Simulation summary

Within DFT (LDA), tin on the aluminum site in zinc-blende aluminum arsenide in #216 (Sn doping level: 25%) (remark: doubtful) is found to have a total spin moment per cell of 0.000 μ_B and a highest spin magnetic moment among all atomic sites of 0.000 μ_B.